DFT results

orthorhombic RuTi2O7 (No. 36) | r2SCAN+rVV10 | net moment: 0.00 μB/atom